Simulation summary

AlSb (110) (space group #216), 8.7 Å film
functional: GGA-PBEsol
surface energy γ: 0.63 J/m^2

TiNiGe2 (space group Pmn21), (100) surface, 3.9 Å film
functional: GGA-PBEsol
average nearest-neighbour interatomic distance: 2.435 Å
film thickness t from the outermost nuclear positions: 2.802 Å
minimum nearest-neighbour distance: 2.397 Å

ordered Hf0.5Zr0.5Si, (001) film, about 12 Å thick (on the ordered crystal's own axes), with Nb for the outermost Zr
functional: r²SCAN
WF: 3.48 eV

BiSbSTe2, point defect As_Te (next to 3 Sb) in a sheet, 7.14% As
functional: HSE
remark: doubtful: the k-mesh, or the interpolation on it, may be too coarse
VBM depth below vacuum: 5.42 eV

WZ AlAs (10-10), 6.9 Å film
functional: LDA
remark: doubtful: it includes the strain energy of another functional's geometry
surface energy γ: 0.80 J/m^2

Ba2OI2 (space group #72), point defect P_O, 1 in 10
functional: r2SCAN+rVV10
calculated largest energy gap near the Fermi level: 1.009 eV
calculated occupied-unoccupied gap: 0.913 eV

zinc-blende HgSe (110) (space group #216), 8.8 Å film
functional: GGA-PBEsol
EA: 4.75 eV

ordered Sn0.25Ge0.75Se (space group #6)
functional: PBE0@PBE
calculated Eg: 1.62 eV